Computed values

Within r²SCAN, heavily Sb-doped diamond (Fd-3m, doping concentration 1.4 × 10²¹ cm⁻³, 0.781% of C lattice sites) (periodic array of neutral dopants, at the undoped r2SCAN lattice, no spin-orbit coupling) (remark: not checked against measurements) is found to have a Fermi level relative to the conduction band minimum in the rigid-band model of the undoped host with the same number of electrons of 0.271 eV and a rigid-band density of states at the Fermi level of the undoped host at the same electron concentration of 7.9e+21 per eV per cm³.